Calculated properties

r²SCAN gives defect chalcopyrite mercury thiogallate [I-4, No. 82] a net spin moment of 0.00 Bohr magnetons per atom.
r2SCAN+rVV10 predicts that Pd7TiI [P-1, No. 2] has a net spin moment of 0.00 Bohr magnetons per atom.
r2SCAN+U gives CuCo2O4H [Pmn21, No. 31] a net spin moment of 0.00 Bohr magnetons per atom.
r2SCAN+rVV10 predicts that ordered In0.5Ga0.5Bi [I-42d, No. 122] has a net spin moment of 0.00 Bohr magnetons per atom.
r²SCAN gives W3NiCs2O12 [R32, No. 155] a net spin moment of 0.00 Bohr magnetons per atom.
HSE gives beta-silver gallium oxide a net spin moment of 0.00 Bohr magnetons per atom.
r²SCAN predicts that Na3Er2IrS6 [C2/m] (remark: 4f moments left out) has a net spin moment of 0.00 Bohr magnetons per atom.
r²SCAN predicts that Ta3HfSi2 [Cmmm, No. 65] has a net spin moment of 0.00 Bohr magnetons per atom.
r²SCAN gives Hg3Ca3Sb4 [I-43d, No. 220] a net spin moment of 0.00 Bohr magnetons per atom.
r²SCAN predicts that Nb24O25 [Pm-3m, No. 221] has a net spin moment of 0.00 Bohr magnetons per atom.
r²SCAN gives CeSc2In9(BO3)12 [P-3] (remark: the magnetic order is undecided) a net spin moment of 0.02 Bohr magnetons per atom.
r²SCAN predicts that BiGaO3 [Cmc21] has a net spin moment of 0.00 Bohr magnetons per atom.